Calculated properties

| crystal | space group | case | method | result | experiment |
|---|---|---|---|---|---|
| BeAl2SnAs4 | Pmn21 | - | r2SCAN+rVV10 | calculated density 4.47 g/cm3; energy relative to the most stable decomposition products 13 meV atom⁻¹; cohesive energy (E_coh) 3.80 eV/atom | - |
| ScRu2Sb | Fm-3m | - | r2SCAN+rVV10 | calculated density 9.68 g/cm3; energy relative to the most stable decomposition products -109 meV atom⁻¹; cohesive energy (E_coh) 5.77 eV/atom | - |
| Rb2K2Bi2Si2O7(CO3)2 | C2 | - | DFT (r2SCAN) | calculated density 4.53 g/cm3; energy relative to the most stable decomposition products 15 meV atom⁻¹; cohesive energy (E_coh) 5.06 eV/atom | - |
| Li8Cd4Sn4S15 | Pm | - | DFT (r2SCAN) | calculated density 3.38 g/cm3; cohesive energy (E_coh) 3.38 eV/atom | - |
| Y2CICl | P3m1 | - | rev-vdW-DF2 | calculated density 4.84 g/cm3; energy relative to the most stable decomposition products 25 meV atom⁻¹ | - |
| KSm3Cu8Si8 | P4/mmm | - | DFT (r2SCAN) | calculated density 6.23 g/cm3; energy relative to the most stable decomposition products 53 meV atom⁻¹; N(E_F) 0.32 per eV per atom | - |
| Ti2Pt2AlSb | P-4m2 | - | DFT (r2SCAN) | calculated density 9.35 g/cm3; energy relative to the most stable decomposition products 20 meV atom⁻¹; cohesive energy (E_coh) 5.45 eV/atom | - |
| Na2MgSnSe4 | P4/nbm | - | r2SCAN+rVV10 | calculated density 4.30 g/cm3; energy relative to the most stable decomposition products 53 meV atom⁻¹; cohesive energy (E_coh) 3.33 eV/atom | - |
| RhIrSnTe | Pmn21 | - | r2SCAN+rVV10 | calculated density 11.99 g/cm3; energy relative to the most stable decomposition products 151 meV atom⁻¹; cohesive energy (E_coh) 5.11 eV/atom; N(E_F) 0.42 per eV per atom | - |
| Sc2Mo3O12 | Pbcn | - | DFT (r2SCAN) | calculated density 3.07 g/cm3; energy relative to the most stable decomposition products -66 meV atom⁻¹; cohesive energy (E_coh) 6.12 eV/atom | - |
| ThZr2 | P6/mmm | - | DFT (r2SCAN) | calculated density 8.51 g/cm3; energy relative to the most stable decomposition products 122 meV atom⁻¹; cohesive energy (E_coh) 5.65 eV/atom; N(E_F) 0.83 per eV per atom | - |
| CsC9 | P63/mmc | - | DFT (r2SCAN) | calculated density 2.81 g/cm3; energy relative to the most stable decomposition products 17 meV atom⁻¹; cohesive energy (E_coh) 6.98 eV/atom; N(E_F) 0.24 per eV per atom | - |
| In8Ga6AlMoF32 | P2/m | - | r2SCANh | calculated density 4.50 g/cm3; energy relative to the most stable decomposition products 65 meV atom⁻¹ | - |
| NaBiTeS | F-43m | - | r2SCAN+rVV10 | calculated density 5.94 g/cm3; energy relative to the most stable decomposition products 27 meV atom⁻¹; cohesive energy (E_coh) 3.06 eV/atom | - |
| GaAsO4 | P21/c | - | r2SCAN+rVV10 | calculated density 4.90 g/cm3; energy relative to the most stable decomposition products 30 meV atom⁻¹; cohesive energy (E_coh) 4.59 eV/atom | GaAsO4 (hexagonal, P3121): density = 4.2 g/cm³ |
| Mn3Fe2GeSi2 | Cmcm | - | DFT (r2SCAN) | calculated density 6.67 g/cm3; energy relative to the most stable decomposition products 17 meV atom⁻¹; cohesive energy (E_coh) 4.31 eV/atom; N(E_F) 0.47 per eV per atom | - |
| Zn12As7Te2 | C2/m | - | DFT (r2SCAN) | calculated density 5.66 g/cm3; cohesive energy (E_coh) 2.27 eV/atom; N(E_F) 0.17 per eV per atom | - |
| Bi4Si3S12 | I-43d | - | r2SCAN+rVV10 | calculated density 4.65 g/cm3; cohesive energy (E_coh) 3.68 eV/atom | - |
| RbCu3O4 | P4/mmm | - | r2SCAN+U+rVV10 | calculated density 4.57 g/cm3; energy relative to the most stable decomposition products 58 meV atom⁻¹ | - |
| Ti8C2N5 | Immm | - | DFT (r2SCAN) | calculated density 5.15 g/cm3; energy relative to the most stable decomposition products 5 meV atom⁻¹; cohesive energy (E_coh) 6.75 eV/atom; N(E_F) 0.34 per eV per atom | - |
| TaTc24Sn4 | I-43m | no spin | DFT (r2SCAN) | calculated density 11.30 g/cm3; cohesive energy (E_coh) 5.93 eV/atom; N(E_F) 0.733 per eV per atom | - |
| Zn8I2O15 | P-31m | - | DFT (r2SCAN) | calculated density 6.35 g/cm3; energy relative to the most stable decomposition products 115 meV atom⁻¹; cohesive energy (E_coh) 3.32 eV/atom | - |
| GeBi4Br2 | R-3m | - | r2SCAN+D4 | calculated density 7.86 g/cm3; energy relative to the most stable decomposition products 187 meV atom⁻¹ | - |
| 5H-BaIrO3 | - | - | DFT (r2SCAN) | calculated density 9.07 g/cm3; energy relative to the most stable decomposition products 33 meV atom⁻¹; cohesive energy (E_coh) 5.33 eV/atom; N(E_F) 0.37 per eV per atom | density = 9.08 g/cm³ (5H, crystallographic density) |
| Li3RhH(C6H3O3N)(C6H4O3N)3·4H2O | P1 | - | r2SCAN+D4 | calculated density 1.85 g/cm3 | - |
| GaTa3Se6 | P6322 | - | DFT (r2SCAN) | calculated density 7.47 g/cm3; energy relative to the most stable decomposition products 33 meV atom⁻¹; cohesive energy (E_coh) 5.02 eV/atom; N(E_F) 0.47 per eV per atom | - |
| Sr4PtBO3N | Imm2 | - | r2SCAN+rVV10 | calculated density 5.48 g/cm3; energy relative to the most stable decomposition products 255 meV atom⁻¹; cohesive energy (E_coh) 5.38 eV/atom | - |
| Co5AlB4 | Pmmm | - | DFT (r2SCAN) | calculated density 6.93 g/cm3; energy relative to the most stable decomposition products 172 meV atom⁻¹; cohesive energy (E_coh) 5.36 eV/atom; N(E_F) 0.43 per eV per atom | - |
| Co3Ga4 | Amm2 | - | DFT (r2SCAN) | calculated density 8.52 g/cm3; energy relative to the most stable decomposition products 47 meV atom⁻¹; cohesive energy (E_coh) 3.80 eV/atom; N(E_F) 0.34 per eV per atom | - |
| La2AuSb4 | P-4m2 | - | DFT (PBEsol) | calculated density 8.16 g/cm3; energy relative to the most stable decomposition products 16 meV atom⁻¹; N(E_F) 0.46 per eV per atom | - |
| cubic Laves phase LaRu2 | - | - | r2SCAN+rVV10 | calculated density 10.11 g/cm3; cohesive energy (E_coh) 5.94 eV/atom; N(E_F) 0.959 per eV per atom | - |
| NiAlO2 | C2/m | - | DFT (r2SCAN) | calculated density 5.00 g/cm3; energy relative to the most stable decomposition products 131 meV atom⁻¹; cohesive energy (E_coh) 5.72 eV/atom | - |